formula  space group  case  functional  remark  result
cubic barium titanium oxide  -  -1.5% isotropic strain within the (110) plane  CHGNet 0.3.0 (machine-learned potential)  -  energy relative to the unstrained cell 5.804 meV/atom; mean in-plane stress, positive in tension -4.827 GPa
ZrNi6Si6  P6/mmm  ε_[0001] = -0.75%, uniaxial  PET-OMat-S (machine-learned potential)  -  energy relative to the unstrained cell 0.822 meV/atom; uniaxial stress, positive in tension -2.712 GPa
CuAu-ordered GaP0.5As0.5  P-4m2  -1.6% isotropic strain within the (001) plane  MACE-MPA-0 (machine-learned potential)  -  energy relative to the unstrained cell 4.242 meV/atom; mean in-plane stress, positive in tension -1.909 GPa
HfZrS2Se2  -  ultrathin sheet, in-plane strain: +0.75%, biaxial  PBE  -  energy relative to the unstrained cell 1.155 meV/atom; mean in-plane stress, positive in tension 0.620 N/m
ZrSi2O6  C222  +1.5% isotropic strain within the (010) plane  PBE  -  energy relative to the unstrained cell 3.260 meV/atom; mean in-plane stress, positive in tension 2.044 GPa
Sn4Ge7Si  P3m1  +1.6% biaxial strain in the (0001) plane, other dimensions held  LDA  doubtful  energy relative to the unstrained cell 5.616 meV/atom
fluorite calcium difluoride  -  -2% isotropic strain within the (001) plane  PBEsol  -  energy relative to the unstrained cell 7.317 meV/atom; mean in-plane stress, positive in tension -3.954 GPa
C16 Zr2Rh  -  -2.25% isotropic strain within the (001) plane  PET-OMat-S (machine-learned potential)  -  energy relative to the unstrained cell 9.612 meV/atom; mean in-plane stress, positive in tension -3.050 GPa
TiGeO4  P2_1/c  ε_[100] = -1.5%, uniaxial  PBEsol  -  energy relative to the unstrained cell 1.722 meV/atom; uniaxial stress, positive in tension -3.281 GPa
W3MoS3Se5  P3m1  ε_[11-20] = -2%, uniaxial  SevenNet-l3i5+D3(BJ) (machine-learned potential)  -  energy relative to the unstrained cell 3.213 meV/atom; uniaxial stress, positive in tension -2.714 GPa
TaVSi4  P2  +2% biaxial strain in the (001) plane  PET-MAD-S 1.6 (machine-learned potential)  -  energy relative to the unstrained cell 13.90 meV/atom; mean in-plane stress, positive in tension 7.952 GPa
ordered Sc0.875In0.125N  P2/m  +3% isotropic strain within the (001) plane  PBE  -  energy relative to the unstrained cell 27.53 meV/atom; mean in-plane stress, positive in tension 12.15 GPa